Computed values

Compound  Symmetry  Theory  Lattice constant a [Å]  Lattice parameter b [Å]  Unit-cell parameter c [Å]  ρ_calc [g/cm3]  Mean nearest-neighbor separation [Å]  Shortest interatomic contact [Å]
ordered In0.5Al0.5P  Pmn21  DFT (r2SCAN)  4.008  6.960  6.571  3.692  2.406  2.352